Simulation summary

Task: estimate the optB86b-vdW result for a bilayer of PtSSe (S-Pt-Se from the bottom) in AbC AcB stacking (sites labeled bottom to top, uppercase for anions and lowercase for cations) (remark: not checked against measurements; sensitive to the choice of valence shells).
Answer: interlayer spacing between the facing atomic planes 2.826 Å

Task: estimate the optB86b-vdW result for an untwisted (0°) GaS bilayer with AbbA BccB interlayer registry (biaxial strain of +4%, stacking sequence read from the bottom up, capital letters denote anions) (remark: not checked against measurements).
Answer: interlayer spacing between the facing atomic planes 3.065 Å, electrostatic potential step (vacuum above minus below) -0.3 mV, interlayer shear mode of rigid layers 17.6 cm-1, interlayer breathing mode of rigid layers 30.8 cm-1 and mean electrostatic potential at the upper layer's atoms minus the lower's -1.0 mV

Task: estimate the optB86b-vdW result for AbC AcB-stacked ZrSSe on PtSe$_{2}$, with ZrSSe ordered Se-Zr-S from the bottom (anion positions in capital letters, lowest plane first, strained to remove the lattice mismatch) (remark: not checked against measurements; sensitive to the choice of valence shells).
Answer: interlayer spacing between the facing atomic planes 3.031 Å

Task: estimate the r2SCAN+rVV10 result for a bilayer of BiTeBr (Te-Bi-Br from the bottom) in AbC AcB stacking (sites labeled bottom to top, uppercase for anions and lowercase for cations).
Answer: interlayer spacing between the facing atomic planes 3.189 Å, interlayer shear mode of rigid layers 11.3 cm-1 and interlayer breathing mode of rigid layers 21.8 cm-1